First-principles data

At the LAK on r2SCAN geometries level, an O atom (bonded to 1 In and 2 Ga; 3.12 Å from the defect) at interstitial H (charge +1; as a hydroxyl; nearest metals Zn at 2.3 Å, Zn at 2.4 Å, Ga at 2.5 Å, Ga at 2.8 Å and In at 3.2 Å) in a-InGaZnO4 (cooling rate 270 K/ps) (remark: such values missed their lab check; a learned potential made the glass) shows a quadrupole coupling C_Q of ¹⁷O of 3.68 MHz.